methylated amorphous SiO2 with 2.8 Si-CH3/nm² and 1.4 OH/nm² (model of SiOCH), H2 adsorbed on a full inhibitor layer of bis(dimethylamino)dimethylsilane (bound by SiMe2(NMe2)2 + H* → SiC4H12N* + C2H7N; 0.7 per nm²), simulation cell cross-section 1.45 nm²
functional: r²SCAN+rVV10
remark: this method missed its lab check on layers' densities and losses; one patch of a glass that a learned potential made; the slab may have a lower form
molecular E_ads, negative for exothermic adsorption: -0.05 eV

clean ruthenium (0001) surface, TiBr4 adsorbed, simulation cell cross-section 1.01 nm²
functional: r²SCAN+rVV10
remark: the adsorbed molecule has a nearly broken bond
molecular E_ads, negative for exothermic adsorption: -4.45 eV